ZnNa<sub>2</sub>PH(100) [P2<sub>1</sub>/m] (12.0 Å thick layer) was studied in r2SCAN, where its electron affinity equals 0.85 eV.